Within rev-vdW-DF2, the elementary step SiH₃N(CH₃)₂* ⟶ N(CH₃)₂* + SiH₃* on TaSi₂(101̄2) (Si termination) precovered with 7.9 CH₃/nm² (periodic surface cell of 1.53 square nanometres) (remark: this method missed its lab check on clean surfaces' barriers; the layer has a lower arrangement that the search missed; the saddle has no imaginary mode on a rigid slab; the surface itself rearranges; the layer rearranges into a higher form than its reference, and a lower one may exist) is found to have an energy of the transition state relative to the gas-phase reactant of 0.95 eV. the reactant complex of the gas-phase abstraction Al(CH3CH(CH3)O)(CH3)2 + H → Al(CH3CH(CH3)O)(CH2)(CH3) + H2 (doublet spin state) was studied in r²SCAN-D4//ωB97X-D3(BJ) (remark: not checked against measurements), where its enthalpy at 298 K relative to the separated reactants equals -50.0 kJ/mol. The Ga_Al–Va_Al complex in theta-aluminum(III) oxide (charge -2, spin 1/2, on the Al site with 4 O at a mean 1.77 Å and the Al site with 4 O at a mean 1.77 Å, about C1 symmetry, nucleus: O with 2 Al at 1.89 to 1.90 Å, with the most spin) was studied in DD-PBE0 on HSE06 geometries, where its isotropic ¹⁷O hyperfine coupling a equals -53.5 MHz, its axial ¹⁷O hyperfine coupling b (A∥ = a + 2b) equals -135 MHz, its quadrupole coupling eQVzz/h of ¹⁷O equals -15.8 MHz and its net spin on the atom (in its Voronoi cell) equals 0.919 electrons. AbbA/CaaC/BccB/CbbC-stacked 4-layer GaSe (stacking written from the bottom layer up, anion sites capitalized) was studied in HSE06-D3(BJ) on r²SCAN+rVV10 geometries (remark: not checked against measurements), where its electrostatic potential step (vacuum above minus below) equals 31.0 mV and its out-of-plane 2D polarization (positive upward) equals 0.274 pC/m. Within HSE06 ΔSCF on r²SCAN+rVV10 geometries, a surface Ga atom (bonded to H and 3 O; 0.2 Å above the adsorbate-free surface's top heavy atom) beside reacted SiH3(NiPr2) (split into C6H16NSi (on Ga and O) and H (on Ga)) on β-Ga₂O₃ (010) surface without adsorbates (at a coverage of 0.73/nm²) (remark: its lab check passed, but had no case like this; the surface is metastable, as it has a lower form; other products may be lower) is found to have a core-level Ga 2p3/2 binding-energy shift (relative to the substrate's own line) of -0.24 eV. CH3CCH adsorbed on Al/Ru-terminated RuAl(110) was studied in rev-vdW-DF2, where its shortest bond from adsorbate C to surface Al equals 2.10 Å, its shortest bond from adsorbate C to surface Ru equals 2.16 Å, its C-H bond length within the adsorbate equals 1.10 Å and its longest C-C bond length within the adsorbate equals 1.52 Å. Within PW6B95-D3(BJ)//ωB97X-D3(BJ), vapor-phase GeH₂ insertion into a bond of TiBr₄ producing Ti(GeH₂Br)Br₃ (remark: the same calculation in ωB97M-V missed its lab check on transition metals' reaction enthalpies; the bond is only partly broken in the product) is found to have a reaction enthalpy at 298 K of -111.5 kJ/mol. The Sc_Al–Va_N complex in wurtzite aluminium nitride in P6₃mc, no. 186 (charge +2, spin 1/2, about Cs symmetry, nucleus: Al with 3 N at 1.82 to 1.84 Å, 3.25 Å from the atom with the most spin, mean of 2 alike) was studied in DD-PBE0 on HSE06 geometries (remark: the isotropic part lacks core polarization), where its isotropic ²⁷Al hyperfine coupling a equals 44.1 MHz and its axial ²⁷Al hyperfine coupling b (A∥ = a + 2b) equals 12.6 MHz. Within rev-vdW-DF2, the band of the bend of OH bonded to two Hf (the 3rd highest in wavenumber of 3 such; one mode per cell) at the reacting site after the step O-H* + HfBr4 → O-HfBr3* + HBr on hydroxylated m-HfO₂(1̄11) with 2.3 terminal and 2.3 bridging OH groups per nm² (slab model with a cell area of 1.3 nm²) (remark: not checked against measurements; the product may have lower forms) is found to have an infrared intensity (per cell, field normal to the surface) of 62 km/mol. Within harmonic transition-state theory on rev-vdW-DF2, N₂H₄* dissociation to NH₂NH* and H* on the Rh(111) surface at a Cp precoverage of 1.9 nm⁻² (periodic surface cell of 1.57 square nanometres) (remark: this method missed its lab check on clean surfaces' barriers; any barrier to entering the layer is left out) is found to have a log10 of the reaction probability per collision from the gas (300 °C, if the layer doesn't block it) of -0.1. The band of the Al-O stretch of O bonded to Al, Ga and In (mixed with the In-O stretch of O bonded to Al, Ga and In; the lower in wavenumber of 2 such; one mode per cell) at the reacting site after the step O-H* + O-AlMe2* → (O)2AlMe* + CH4 (earlier: AlMe3 monomer binds at O-H and loses Me as CH4) on amorphous InGaZnO₄ surface carrying 6.9 × 10¹⁴ OH/cm² (slab model with a cell area of 1.2 nm²) was studied in rev-vdW-DF2 (remark: not checked against measurements; one small patch, and a learned potential made the glass; the product may have lower forms), where its infrared intensity (per cell, field normal to the surface) equals 0.1 km/mol. Within HSE06, the Bi_Se defect in γ-indium(II) selenide in R3m, no. 160 (at the 3a Wyckoff position with 3 In nearest neighbours, average distance 2.65 Å) (remark: not checked against measurements) is found to have a highest stable charge of 0.00 e and a lowest stable charge of -1 e. Within r²SCAN+rVV10, the band of the O-H stretch of weakly hydrogen-bonded OH bonded to Si (the lower in wavenumber of 2 such; one mode per cell) at the reacting site before the step O-H* + Ir(MeCp)(chd) → O-Ir(chd)* + MeCpH (chd = 1,3-cyclohexadiene) on α-cristobalite SiO2(101) with 4.9 single silanols per nm² (1.6 nm² cell) (remark: not checked against measurements) is found to have an infrared intensity (per cell, field normal to the surface) of 17 km/mol. The Sr_Hf defect in ordered Hf₀.₅Zr₀.₅O₂ in Pc, no. 7 (net magnetization 2 μB (q = +2), 1 μB (q = +1)) was studied in HISS (remark: the same atoms are lower as another defect; the host itself traps this carrier about as well; this method missed its lab check), where its transition level above valence band (+2/+1) equals 1.02 eV and its transition level below conduction band (+2/+1) equals 5.48 eV. A free-standing 0.62 nm thick (110) film of cubic CoSi (cobalt monosilicide) in P2₁3, no. 198 (12 atomic layers, Si-terminated on both faces and cut 0.58 Å above the next Co/Si layer, with an ordered H adlayer of 3.7 atoms/nm² on the top face) was studied in PBEsol on rescaled r²SCAN geometries (remark: functionals differ widely on its moments), where its largest atomic magnetic moment equals 0.37 μB, its lowest atomic magnetic moment (negative if opposed to the largest) equals 0.00 μB and its net sum of the atomic magnetic moments (per 17-atom cell) equals 0.89 μB. a bilayer of BiTeCl (Cl-Bi-Te from the bottom) on BiTeCl (Te-Bi-Cl from the bottom) midway between AbC AcB and AbC BaC stacking (stacking written from the bottom layer up, anion sites capitalized) was studied in optB86b-vdW (remark: not checked against measurements; sensitive to the choice of valence shells), where its energy relative to AbC AcB stacking equals 25.04 meV per unit cell and its interlayer spacing between the facing atomic planes equals 2.873 Å. Within ωB97M-V/C-PCM//B3LYP-D4, silicon–hydrogen bond scission in Si(OH)₃-H on reaction with NH₂O⁻ under aqueous conditions (3 additional explicit water molecules, 1 M etchant, associative mechanism) (remark: this method missed its lab check) is found to have a Gibbs energy of the reactant complex relative to the separated reactants (25 °C) of -38.5 kJ/mol, a Gibbs energy of the first transition state relative to the separated reactants (Si-O forms, 25 °C) of 7.4 kJ/mol, a Gibbs energy of the first intermediate relative to the separated reactants (adduct, 25 °C) of -7.8 kJ/mol, a Gibbs energy of the second transition state relative to the separated reactants (Si-H breaks, 25 °C) of 29.9 kJ/mol, a Gibbs energy of the second intermediate relative to the separated reactants (with the bond broken and a new group on the center, 25 °C) of -3.1 kJ/mol and a Gibbs energy of the product complex relative to the separated reactants (25 °C) of -105.7 kJ/mol. Within BEEF-vdW on rescaled rev-vdW-DF2 geometries, S substituting for one Co atom at a depth of 2.1 Å in Al/Co-terminated CoAl(110) (optimized geometry has S off its nominal site) (remark: the same calculation in rev-vdW-DF2 missed its lab check on pure metals; metastable, as a structure with a displaced host atom lies lower) is found to have a substitution energy (S taken from gaseous H2S minus H2, Co returned to ferromagnetic solid Co) of 1.79 eV and a segregation energy (from the like site 4.1 Å deep, negative if this site is favored) of -1.17 eV. the reaction Ti(CH3CH(CH3)O)4* → Ti(CH3CH(CH2)O)(CH3CH(CH3)O)3* + H* on Si/Ti-terminated Ti5Si3(0001) was studied in harmonic transition-state theory on rev-vdW-DF2 (remark: this method missed its lab check on barriers; the program warned about an electronic state), where its log10 of the forward rate constant in s⁻¹ (200 °C) equals 5.7, its log10 of the forward rate constant in s⁻¹ (300 °C) equals 6.8, its log10 of the forward rate constant in s⁻¹ (400 °C) equals 7.7, its log10 of the backward rate constant in s⁻¹ (300 °C, per site at unit coverages) equals -4.9 and its log10 of the reaction probability per collision from the gas (300 °C) equals 0.0. F₂ adsorbate on a clean GaAs(110) substrate (coverage 0.74 per nm², reacted: split into F (on As) and F (on Ga), 1 F-F bond opened) was studied in r²SCAN+rVV10, where its nonlocal dispersion term of the adsorption energy equals -0.08 eV. a short-circuited Ru(0001)/wurtzite AlN(0001)/Ru(0001) capacitor (8 cation planes thick, hcp Ru strained to fit the film, abrupt single-domain model, with 1 N added for each outermost cation at its top interface, polarized toward the top interface) was studied in r²SCAN+rVV10 (remark: not checked against measurements; sensitive to the k-mesh in the reference capacitor), where its shift of the top interface's electron barrier from the stoichiometric interface's equals 0.03 eV. Within r2SCAN, wurtzite GaN with Ca on 16.7% of the cation sites and Zr on 16.7% of the cation sites ((0001) film at 0% biaxial strain, one quasi-random Ga32Ca8Zr8N48 cell, single domain) (remark: the same calculation in r2SCAN+rVV10 missed its lab check) is found to have a piezoelectric constant d33,f of a clamped film (along its normal) of 6.38 pm/V. Within r2SCAN, an O atom (bonded to 1 In, 1 Ga and 1 Zn; 3.72 Å from the defect) at interstitial H (charge +1; as a hydroxyl; nearest metals Zn at 2.4 Å, Zn at 2.4 Å, Zn at 2.5 Å, In at 2.7 Å and Zn at 2.8 Å) in In-Ga-Zn oxide (amorphous, 1:1:2 metal atomic ratio) (remark: such values missed their lab check; a learned potential made the glass; includes a lasting rearrangement of the glass) is found to have a quadrupole coupling C_Q of ¹⁷O of 4.88 MHz and a field-gradient asymmetry η of 0.12. gaseous SiH2(SMe2) (name: (dimethyl sulfide)dihydridosilicon) was studied in G0W0@ωB97X-D3(BJ)//ωB97X-D3(BJ), where its binding energy of occupied level 7 (counted from the highest, with levels of like energy grouped) equals 15.4 eV, its binding energy of occupied level 8 (counted from the highest, with levels of like energy grouped) equals 15.7 eV, its binding energy of occupied level 9 (counted from the highest, with levels of like energy grouped) equals 16.2 eV and its binding energy of occupied level 10 (counted from the highest, with levels of like energy grouped) equals 16.8 eV.